First-principles data

Ba5Sr2Zn in Pbam by DFT (r2SCAN) → mass density 3.48 g/cm3
tetragonal HfZrNi2Ge4 in P4mm by DFT (r2SCAN) → mass density 8.81 g/cm3
MgTiMoO6 in P42nm by DFT (r2SCAN) → mass density 4.55 g/cm3
rhombohedral CeHBr2 in R3m by r²SCAN+rVV10 → mass density 5.07 g/cm3
tetragonal Sr2Pt3ZnSb4 in P-4m2 by DFT (r2SCAN) → mass density 9.23 g/cm3
orthorhombic InGa in Pmmn by DFT (r2SCAN) (remark: elastically unstable) → mass density 6.87 g/cm3
tetragonal Ce5Ga2Ge in I4/mcm by DFT (r2SCAN) → mass density 7.26 g/cm3
monoclinic Fe4Ti2O9 in Cc by r²SCAN+U → mass density 4.92 g/cm3
monoclinic Ag3CuPd3O8 in C2/m by DFT (r2SCAN) → mass density 6.74 g/cm3
monoclinic CaIn2F8 in C2/m by DFT (r2SCAN) (remark: elastically unstable) → mass density 5.49 g/cm3
tetragonal Sr2Pd4Bi3Sb in P-4m2 by r²SCAN+rVV10 → mass density 9.08 g/cm3
Er2Co12P7 in P-6 by DFT (r2SCAN) → mass density 8.52 g/cm3
NdNi2Bi2 in P4/nmm by DFT (r2SCAN) → mass density 10.5 g/cm3
tetragonal BiHfSnO6 in P4_2nm by DFT (r2SCAN) → mass density 8.35 g/cm3
CsBa2UO5 in Immm by r²SCAN+U → mass density 6.60 g/cm3
trigonal Ag3Br2Cl in P3m1 by r²SCAN+rVV10 → mass density 5.05 g/cm3
tetragonal Ni3CuZn2 in P4/mmm by DFT (r2SCAN) (remark: elastically unstable) → mass density 9.06 g/cm3
monoclinic PdAs2F8 in C2/m by r²SCAN+rVV10 → mass density 4.08 g/cm3
tetragonal Na2NbF6 in P4_2/mnm by DFT (r2SCAN) → mass density 3.27 g/cm3
Zr3SnO4F6 in Fm-3m by DFT (r2SCAN) → mass density 5.82 g/cm3
CaAu5Ga in I-4m2 by DFT (r2SCAN) (remark: elastically unstable) → mass density 13.6 g/cm3
rhombohedral AgFe3(CO3)4 in R32 by r²SCAN+U → mass density 4.10 g/cm3
tetragonal Eu3Bi2S4F4 in I4/mmm by r²SCAN+rVV10 → mass density 6.83 g/cm3
Mg4PdPt3 in R-3m by DFT (r2SCAN) (remark: elastically unstable) → mass density 10.6 g/cm3
tetragonal Sr2CuAu3Zn4 in P-4m2 by DFT (r2SCAN) → mass density 8.77 g/cm3
tetragonal SrPdZnSn2 in P4/nmm by DFT (r2SCAN) → mass density 6.97 g/cm3
trigonal CaLaPd2Zn2 in P-3m1 by DFT (r2SCAN) (remark: elastically unstable) → mass density 6.62 g/cm3
tetragonal Li4NH (lithium nitride hydride) in I4_1/a by DFT (r2SCAN) → mass density 1.24 g/cm3
monoclinic Mo9O25 in Pc by r²SCAN+U → mass density 4.02 g/cm3
fcc iron in Fm-3m by DFT (r2SCAN) → mass density 7.64 g/cm3; vs lab value: density = 7.65 g/cm³ (γ, fcc, high-temperature phase)
RbScSnCl6 in P312 by r²SCAN+rVV10 → mass density 2.68 g/cm3
monoclinic BaYBS4 in P2_1/m by DFT (r2SCAN) (remark: elastically unstable) → mass density 3.90 g/cm3